Computed values

At the ωB97M-V//r2SCAN+rVV10 level, the reaction O-[C4H12NSi]* + HfCpCl3 → O-Hf(C5H5)Cl2* + [C4H12NSi]Cl (HfCpCl3 = trichloro(cyclopentadienyl)hafnium) at a full inhibitor layer of bis(dimethylamino)dimethylsilane (bound by SiMe2(NMe2)2 + H* → SiC4H12N* + C2H7N; 1.7 per nm²), less one molecule per cell, on amorphous HfO2 with 6.7 OH per 100 Å² of surface (A = 1.19 nm² per cell) (remark: not checked against measurements; one patch of a glass that a learned potential made) shows a transition-state energy relative to the separated reactants of 1.03 eV, an Ea from the adsorbed state of 2.45 eV, an E(adsorbed products) − E(separated reactants) of -0.62 eV and a reaction energy between isolated reactants and isolated products of 0.27 eV. At the r2SCAN+rVV10 level, the reaction MoOF4 → MoF4* + O* at a full inhibitor layer of acetylacetone (enol) (bound by Hacac → C5H7O2* + ½ H2; 2.7 per nm²) on bare W(110) slab (A = 1.48 nm² per cell) (remark: not checked against measurements; from a constrained structure, not a true saddle) shows a transition-state energy relative to the separated reactants of 0.19 eV and a shift of the transition-state energy by the inhibitor, inhibited less uninhibited surface, each at its best site of 4.46 eV. According to HSE06-D3(BJ)//r2SCAN+rVV10, the reaction [C4H11O2Si]* + Mo(CO)6 → [C4H11O2Si]Mo(CO)5* + CO at a full inhibitor layer of butyltrihydroxysilane (bound by Si(nBu)(OH)3 + H* → SiC4H11O2* + H2O; 2.8 per nm²), less one molecule per cell, on amorphous SiO2 with 4.1 OH per nm² (1.45 nm² cell) (remark: not checked against measurements; one patch of a glass that a learned potential made; the slab has a lower form) has a transition-state energy relative to the separated reactants of 0.58 eV, an Ea from the adsorbed state of 1.42 eV, an E(adsorbed products) − E(separated reactants) of 0.13 eV and a reaction energy between isolated reactants and isolated products of 0.14 eV. According to rev-vdW-DF2//r2SCAN+rVV10, the reaction Ru(tmm)(CO)3 → C7H5O3Ru* + H* (by C-H scission; Ru(tmm)(CO)3 = tricarbonyl(trimethylenemethane)ruthenium) at a full inhibitor layer of butanal (bound by butanal → C4H7O* + ½ H2; 3.8 per nm²), less one molecule per cell, on bare Ru(0001) slab (A = 1.57 nm² per cell) (remark: not checked against measurements; an unconfirmed saddle; the inhibitors move aside, over an unknown barrier) has a transition-state energy relative to the separated reactants of 0.04 eV, an Ea from the adsorbed state of 0.39 eV and a shift of the transition-state energy by the inhibitor, inhibited less uninhibited surface, each at its best site of 3.07 eV. According to rev-vdW-DF2//r2SCAN+rVV10, the reaction Ru(tmm)(CO)3 → Ru(tmm)(CO)2* + CO (Ru(tmm)(CO)3 = tricarbonyl(trimethylenemethane)ruthenium) at a full inhibitor layer of bis(dimethylamino)dimethylsilane (bound by SiMe2(NMe2)2 + H* → SiC4H12N* + C2H7N; 1.8 per nm²), less one molecule per cell, on amorphous Al2O3 with 7.2 OH per 100 Å² of surface (A = 1.11 nm² per cell) (remark: not checked against measurements; an unconfirmed saddle; one patch of a glass that a learned potential made; the slab has a lower form) has a transition-state energy relative to the separated reactants of 0.88 eV, an Ea from the adsorbed state of 1.56 eV and a shift of the transition-state energy by the inhibitor, inhibited less uninhibited surface, each at its best site of 0.01 eV. According to rev-vdW-DF2//r2SCAN+rVV10, the reaction MoOF4 → MoF4* + O* on bare Mo(110) slab (A = 1.12 nm² per cell) (remark: r2SCAN+rVV10 missed its lab check on barriers; a higher saddle may lie on the way; a lower path may exist) has a transition-state energy relative to the separated reactants of -3.48 eV and a largest on-path barrier, referenced to a local minimum along the path of 0.06 eV. At the optB88-vdW//r2SCAN+rVV10 level, the reaction MoO2Cl2 → MoO2Cl* + Cl* at a full inhibitor layer of bis(dimethylamino)dimethylsilane (bound by SiMe2(NMe2)2 → SiC4H12N* + C2H6N*; 1.1 per nm²) on clean (100) surface of TiN (A = 1.78 nm² per cell) (remark: not checked against measurements; from a constrained structure, not a true saddle) shows a transition-state energy relative to the separated reactants of -3.25 eV, an Ea from the adsorbed state of 0.42 eV and a shift of the transition-state energy by the inhibitor, inhibited less uninhibited surface, each at its best site of 0.24 eV. According to rev-vdW-DF2//r2SCAN+rVV10, the reaction MoCl5 → MoCl4* + Cl* at a full inhibitor layer of trimethoxy(propyl)silane (bound by Si(nPr)(OMe)3 + H* → SiC5H13O2* + CH4O; 2.0 per nm²) on amorphous TiO2 with 4.1 OH per nm² (1.46 nm² cell) (remark: not checked against measurements; from a constrained structure, not a true saddle; one patch of a glass that a learned potential made; the true top may be higher) has a transition-state energy relative to the separated reactants of -0.66 eV and a shift of the transition-state energy by the inhibitor, inhibited less uninhibited surface, each at its best site of 0.44 eV. At the optB88-vdW//r2SCAN+rVV10 level, the reaction RuO4 → RuO3* + O* at a full inhibitor layer of ethanol (bound by EtOH → C2H5O* + ½ H2; 4.7 per nm²) on bare Cu(111) slab (A = 1.48 nm² per cell) (remark: not checked against measurements; from a constrained structure, not a true saddle; the inhibitors move aside, over an unknown barrier) shows a transition-state energy relative to the separated reactants of -2.42 eV, an Ea from the adsorbed state of 0.09 eV and a shift of the transition-state energy by the inhibitor, inhibited less uninhibited surface, each at its best site of -0.53 eV. According to rev-vdW-DF2//r2SCAN+rVV10, the reaction N-H* + TiCl4 → N-TiCl3* + HCl at a full inhibitor layer of acetic acid (bound by AcOH + NH2* → C2H3O2* + NH3; 4.3 per nm²), less one molecule per cell, on amorphous Si3N4 with 4.3 NH2 and 4.3 NH per 100 Å² of surface (A = 1.16 nm² per cell) (remark: not checked against measurements; its edge-sharing tetrahedra may be unusually reactive; one patch of a glass that a learned potential made; the slab has a lower form) has a transition-state energy relative to the separated reactants of 0.10 eV, an Ea from the adsorbed state of 1.24 eV, an E(adsorbed products) − E(separated reactants) of -0.14 eV and a reaction energy between isolated reactants and isolated products of -0.17 eV. According to r2SCAN+rVV10, the reaction WCl5 → WCl4* + Cl* on bare Co(0001) slab (A = 0.84 nm² per cell) (remark: this method missed its lab check on barriers) has a transition-state energy relative to the separated reactants of -4.03 eV. At the r2SCAN on r2SCAN+rVV10 geometries level, the reaction Si-Si + NH3 → Si-NH2 + H-Si of one molecule with one Si-Si bond in amorphous SiO_x (x = 1.5) in a supercell of composition Si44O66 (one typical site, d(Si–Si) = 2.33 Å, attacked Si bound to 3 O + 1 Si, leaving Si to 1 O + 3 Si, ∠(attacked–leaving–neighbor) = 104°, 108°, 114°) (remark: barely checked against measurements; the glass is a bond-switching model; other bonds change too; probably about 0.2 eV too low, to judge by coupled cluster on molecules; the highest of 2 saddles) shows a transition-state energy relative to the gas-phase molecule and pristine glass of 2.69 eV. At the rev-vdW-DF2 on r2SCAN+rVV10 geometries level, the reaction Si-H + H2 → Si-H + H2 of one molecule with one Si-H bond in hydrogenated amorphous silicon carbide (a-SiC:H, 42 at.% H, Si40C44H60 cell) (one typical 1.48 Å bond, first coordination shell of the target Si: 1 × H at 1.48 Å and 3 × C at 1.84, 1.88, 1.95 Å, leaving H 1-fold coordinated by Si) (remark: barely checked against measurements; the glass is a bond-switching model; other bonds change too; probably about 0.2 eV too low, to judge by coupled cluster on molecules) shows a transition-state energy relative to the gas-phase molecule and pristine glass of 2.78 eV and an activation energy relative to the molecule's lowest-energy state next to the bond of 2.67 eV. According to ωB97M-V//r2SCAN+rVV10, the reaction O-H* + MoO2Cl2 → O-MoO2Cl* + HCl at a full inhibitor layer of butanal (bound by butanal + H* → C4H9O*; 3.0 per nm²) on hydroxylated monoclinic ZrO2(-111), with 4.5 bridging OH per nm² (1.33 nm² cell) (remark: not checked against measurements; a lower path may exist; from a constrained structure, not a true saddle; the top may be a constrained point on the way into the layer) has a transition-state energy relative to the separated reactants of -0.35 eV and a shift of the transition-state energy by the inhibitor, inhibited less uninhibited surface, each at its best site of 1.80 eV.